* an isolated pair of neutral S and Kr atoms, lowest electronic state found, spin-unrestricted: scalar-relativistic r2SCAN ⟨S**2⟩ at r = 3 Å 2.01, ⟨S**2⟩ at r = 3.25 Å 2.01
* β-Si₃N₄(0001) with mixed NH₂ (6.0 per nm²) and NH (6.0 per nm²) termination, reaction N-H* + SiPh(OMe)3 → N-SiPh(OMe)2* + MeOH (first ligand exchange), 1.50 nm² cell: r2SCAN+rVV10 ZPE(TS) − ZPE(adsorbed state) -0.11 eV, zero-point energy correction to the transition-state energy relative to the separated reactants -0.10 eV, ΔE_ZPE of adsorption, prior to reaction 0.01 eV, ΔE_ZPE of the overall reaction, from separated reactants to separated products -0.05 eV